crystal  space group  system  method  remark  substitution energy E_sub [eV]
SrPd12  Immm  Cu substituting for Pd (site 2 of 3), 1 in 24  r2SCAN meta-GGA  -  -0.10
rhombohedral MoO₂  R3m  Se_{O} center (site 1 of 2), 1 in 24  TM  doubtful: it includes the strain energy of another functional's geometry  2.37
tetragonal Ta₂Si  I4/mcm  Ti_{Ta} center, 1 in 16  MS-PBEl  doubtful: it includes the strain energy of another functional's geometry  -0.36
GdV6Sn6  P6/mmm  Bi substituting for Sn (6-fold site), 1 in 18  DFT (PBEsol)  -  0.73
trigonal Ga₂AlSb₃  P31m  Te_{Sb} center (next to 4 Ga), 1 in 18  r2SCAN meta-GGA  doubtful  0.36
rhombohedral CdAl₄As₄Se  R3m  Te_{As} center (site 1 of 4), 1 in 16  vdW-DF-cx  doubtful: it includes the strain energy of another functional's geometry  0.92
trigonal SnGe₁₁  P31m  Si_{Ge} center (site 3 of 5), 1 in 66  HSE06 hybrid DFT  -  0.04
tetragonal Ba₃Ti₂O₆  I4/mmm  Cd_{Ti} center, 1 in 6  vdW-DF2  doubtful: it includes the strain energy of another functional's geometry  2.66
trigonal YPt₂B  P3₂12  Pd_{Pt} center, 1 in 18  HSE06 hybrid DFT  doubtful: it includes the strain energy of another functional's geometry  0.50
FeAl  Pm-3m  Au substituting for Fe, 1 in 16  DFT (PBEsol)  -  -0.10
rhombohedral Nb₃Mo₃PtAl  R3  Zn_{Al} center, 1 in 4  r2SCAN meta-GGA  -  0.95
CrMn2Ni  P4/mmm  W substituting for Cr, 1 in 8  optB88-vdW  doubtful: it includes the strain energy of another functional's geometry  0.35
rhombohedral Mg₂Ni₃B  R3̄m  Al_{Ni} center, 1 in 12  rev-vdW-DF2  doubtful: it includes the strain energy of another functional's geometry  0.06
Ta2SnO6  C2/c  Fe substituting for Ta, 1 in 8  r2SCAN meta-GGA  -  7.69
monoclinic Sr₂SiO₄  -  Na_{Sr} center (8-fold site), 1 in 8  PBEsol+D3(BJ)  doubtful: it includes the strain energy of another functional's geometry  5.13
hexagonal La₅Sn₃O  P6₃/mcm  P_{O} center, 1 in 4  r2SCAN meta-GGA  -  2.45